crystal & system & theory & remark & ΔE_sol (host + bixbyite Y2O3 → doped host + monoclinic HfO2) [eV per Y] \\
\hline
substrate-free Hf0.5Zr0.5O2 film with a thickness of 6 cation layers, cut parallel to the (001) plane of the polar Pca21 crystal & polar axis c, Hf and Zr in alternate planes, 1×2 cell, with 2 × (OH⁻ added on the positive face and H⁺ added on the negative face), doped with 2 Y for Hf and 1 O vacancy per 53 Å² cell, dopants in the outermost cation layer at the polarization's negative face & PBEsol on r2SCAN+rVV10 geometries & not checked against measurements & -0.388 \\